Simulation summary

| crystal | space group | functional | result |
|---|---|---|---|
| CaThF6 | Cmme | DFT-r2SCAN | net moment 0.00 μB per atom |
| Li5Fe3O8 | P1 | r2SCAN+U | density 3.95 g/cm³; energy above competing phases 17 meV/atom |